{"compound": "SnSeS", "system": "sheet", "method": "r2SCAN", "a [Å]": 3.753, "average nearest-neighbor distance [Å]": 2.625, "thickness d from the bottommost to the topmost atom [Å]": 3.214, "average distance between S and its 3 nearest neighbours [Å]": 2.595, "average distance between Se and its 3 nearest neighbours [Å]": 2.697}
{"compound": "CaRh2GaSi", "space_group": "I4mm, #107", "system": "substitutional indium impurity at the gallium site, 1-in-5 replacement", "method": "r2SCAN", "a [Å]": 4.171, "unit cell dimension c [Å]": 10.18, "mean dopant-site bond length (CN = 5) [Å]": 2.630, "atomic volume change ΔΩ/Ω_0 [%]": 1.937}